Calculated properties

## SnCdTl2Te4 in I-42m, +0.75% uniaxial deformation along [110]
DFT (LDA) results
hole effective mass (harmonic mean over directions): 0.445 mₑ

## NaCl-type AgCl
PBEsol+D3(BJ) results
hole effective mass (harmonic mean over directions): 0.613 mₑ